Calculated properties

formula & symmetry & theory & result & observed \\
\hline
Ba2Pt2Au & Immm & DFT-r2SCAN & dip position in the reflection spectrum 480 nm; reflectance at the dip 39 % & - \\
Ca2Au3Al4Si2 & Cmmm & DFT-r2SCAN & average Bader volume of Ca 13.9 Å³; average Bader volume of Au 35.6 Å³; average Bader volume of Al 8.2 Å³; average Bader volume of Si 23.6 Å³ & - \\
CaMnO2 & P4/mmm & r2SCAN+U & density of states effective mass for electrons 0.34 m_e; effective density of states in the conduction band at room temperature 4.9e+18 cm⁻³; energy offset of the next same-spin conduction band 0.93 eV; effective mass of holes 3.3 m_e; m*_DOS,h 6.9 m_e; VB effective density of states at room temperature 4.5e+20 cm⁻³ & - \\
MoPt3 & Pmmn & DFT-r2SCAN & ω_p 3.88 eV; root-mean-square Fermi velocity 3.54 ×10⁵ m/s; ρ·λ 12.8 ×10⁻¹⁶ Ω m²; smallest intraband plasma frequency 2.02 eV; ħω_p (max) 5.61 eV; ρλ along the most favorable axis 6.22 ×10⁻¹⁶ Ω m² & - \\
BaMnSiSe4 & P21/m & r2SCAN+rVV10 & barium electric field gradient (V_zz) -3.14 ×10²¹ V/m²; quadrupole asymmetry parameter for barium 0.25; magnitude of the Ba quadrupole coupling constant 17.9 MHz; frequency of the uppermost Ba NQR line 9.05 MHz; manganese electric field gradient (V_zz) -2.93 ×10²¹ V/m²; quadrupole asymmetry parameter for manganese 0.97 & - \\
Sr2ScNi3As4 & P-4m2 & DFT-r2SCAN & shear modulus μ 44.7 GPa; Young's modulus 114 GPa; Poisson's ratio 0.28; ρ 6.16 g/cc; bulk modulus under hydrostatic loading 84.6 GPa; elastic anisotropy index Aᵁ 0.15 & - \\
Pb4Gd3BiO14 & R-3m & DFT-r2SCAN & magnitude of the Gd spin magnetic moment with spin-orbit coupling 6.85 μ_B; total spin moment (SOC included) 6.97 μB per formula unit & - \\
YNi4Au8 & I4/mmm & DFT-r2SCAN & average volume per atom 16.2 Å^3/atom & - \\
Pd2Au3 & P4/mmm & DFT-r2SCAN & heat of formation -0.07 eV per atom & - \\
Cu5GaSi & Cmcm & DFT-r2SCAN & heat of formation -0.02 eV per atom & - \\
CaNi2RhB & P4/mmm & DFT-r2SCAN & hyperbolic bandwidth 0.00 eV; average imaginary part of the interband relative permittivity (800–2500 nm) 38 & - \\
Hf2FeZn & P4/mmm & DFT-r2SCAN & CIELAB lightness 75; CIE a* 1; CIELAB b* -1; C* value in CIELAB color space 1 & - \\
InF3 & Cmcm & DFT-r2SCAN & theoretical band gap 5.24 eV & InF3 (R-3c): band gap = 8.2 eV \\
Mn2CoNi & P4/mmm & DFT-r2SCAN & electronic DOS at the Fermi energy 0.48 per eV per atom & - \\
Ce2PoO2 & I4/mmm & DFT-HSE06 & theoretical smallest direct band-gap energy E_g,dir 2.45 eV & - \\
SrCuSb & P63/mmc & r2SCAN+rVV10 & 11 component of the elastic stiffness tensor in Voigt notation 135 GPa; 12 component of the elastic stiffness tensor in Voigt notation 37.2 GPa; 13 component of the elastic stiffness tensor in Voigt notation 26.4 GPa; 33 component of the elastic stiffness tensor in Voigt notation 74.7 GPa; 44 component of the elastic stiffness tensor in Voigt notation 34.8 GPa & - \\
SrAg6In6 & Immm & DFT-r2SCAN & abs. cross section per particle volume (small sphere in water, 400–700 nm) 13 μm²/μm³; abs. cross section per particle volume (small sphere in water, 700–1350 nm) 2.8 μm²/μm³ & - \\
BaCa4Mg2 & Cmmm & DFT-r2SCAN & average Bader volume of Ba 38.3 Å³; average Bader volume of Ca 31.7 Å³; average Bader volume of Mg 63.2 Å³ & - \\
Sr3IrGa & Pmmn & DFT-r2SCAN & gallium electric field gradient (V_zz) -6.51 ×10²¹ V/m²; quadrupole asymmetry parameter for gallium 0.20; magnitude of the Ga quadrupole coupling constant 26.9 MHz; frequency of the uppermost Ga NQR line 13.6 MHz & - \\
Ba2InNbO6 & P4/mmm & DFT-r2SCAN & average electron effective mass 0.50 m_e & - \\
SrMg2V2O8 & I41cd & DFT-r2SCAN & mean Bader effective charge Q_B of Sr 1.69 e; mean Bader effective charge Q_B of Mg 1.77 e; mean Bader effective charge Q_B of V 2.26 e; mean Bader effective charge Q_B of O -1.22 e & - \\
La6RuRh2Ir & R3 & DFT-r2SCAN & abs. cross section per particle volume (small sphere in water, 400–700 nm) 13 μm²/μm³; abs. cross section per particle volume (small sphere in water, 700–1350 nm) 5.1 μm²/μm³ & - \\
Mg3HfIn4 & I4/mmm & DFT-r2SCAN & magnitude of the In quadrupole coupling constant 165 MHz; frequency of the uppermost In NQR line 25.5 MHz & - \\
SrPdGaGe2 & I-4m2 & DFT-r2SCAN & ω_p 4.24 eV; root-mean-square Fermi velocity 7.21 ×10⁵ m/s; ρ·λ 20.3 ×10⁻¹⁶ Ω m²; smallest intraband plasma frequency 3.61 eV; ħω_p (max) 4.52 eV; ρλ along the most favorable axis 18.4 ×10⁻¹⁶ Ω m² & - \\
Ba2CuZn2 & C2/m & DFT-r2SCAN & average Bader volume of Ba 31.8 Å³; average Bader volume of Cu 25.3 Å³; average Bader volume of Zn 30.6 Å³ & - \\
TlRuTeO6 & P312 & DFT-r2SCAN & E(VB) − E(VB−1) in the spin channel of the valence-band maximum 0.04 eV & - \\
In3S4 & Fd-3m & DFT-r2SCAN & ε_2^inter(0.5 eV) 4.2; ε_2^inter(0.75 eV) 4.8; ε_2^inter(1 eV) 0.06; ε_2^inter(1.25 eV) 0.00; ε_2^inter(1.5 eV) 0.25; ε_2^inter(2 eV) 0.04 & - \\
La4RhInGe4 & C2/m & DFT-r2SCAN & magnetic moment per atom 0.03 μ_B/atom & - \\
PtAg6 & R-3m & DFT-r2SCAN & unscreened Drude plasma frequency ħω_p 6.94 eV; minimum Drude plasma frequency over polarization directions 6.87 eV; LSPR quality factor −ε′/ε″ (λ = 633 nm) 1.3; solar absorptance of an opaque sample 22 %; luminous transmittance of a 10 nm thick film 39 %; hyperbolic bandwidth 0.00 eV & - \\
BiVO4 & C2/c & DFT-HSE06 & theoretical smallest direct band-gap energy E_g,dir 4.52 eV; bandgap calculated with spin–orbit coupling (SOC) 4.03 eV; theoretical min. direct gap (incl. SOC) 4.06 eV & - \\
Sc4Rh2Pd & R-3m & DFT-r2SCAN & heat of formation -0.86 eV per atom & - \\
ZrTi2 & Cmcm & DFT-r2SCAN & ω_p 2.44 eV; root-mean-square Fermi velocity 2.26 ×10⁵ m/s; ρ·λ 20.0 ×10⁻¹⁶ Ω m²; smallest intraband plasma frequency 2.33 eV; ħω_p (max) 2.54 eV; ρλ along the most favorable axis 19.5 ×10⁻¹⁶ Ω m² & - \\